Crystal & Space group & Theory & Formation energy per atom [eV atom⁻¹] \\
\hline
Ru3Ag2Ni7 & P3m1 & SevenNet-0 (machine-learned potential) & 0.17 \\